LDA predicts that RbMgAs (P4/nmm) (on the lattice of RbMgSb) has a calculated smallest direct gap of 0.663 eV.
HSE06 predicts that CN (Pnnm) (under an applied pressure of 8 GPa) has a calculated smallest direct gap of 6.228 eV and a hole mass (harmonic mean over directions) of 0.623 m_e.
PBEsol gives CaZnO2 (Pmmn) (-1.2% biaxial strain in the (001) plane) a calculated smallest direct gap of 2.917 eV.
DD-RSH-CAM gives Ca2MoSeO8 (I-4) ([110]–[001] shear strain: +3.6%) a calculated smallest direct gap of 7.268 eV.